First-principles data

Crystal & System & Method & ⟨d⟩ of the stretching bonds [Å] \\
\hline
α-cristobalite SiO2(101) with 4.9 single silanols per nm² & band of the Si-O stretch of OH bonded to Si and Ta (mixed with the Si-O stretch of OH bonded to Si; one mode per cell) at the reacting site before the step Ta-O-H* + HfCl4 → Ta-O-HfCl3* + HCl (earlier: TaCl5 binds at O-H and loses Cl as HCl, then H2O replaces the grafted group's Cl with OH, releasing HCl (four times)), 1.6 nm² cell & DFT-PBEsol & 1.645 \\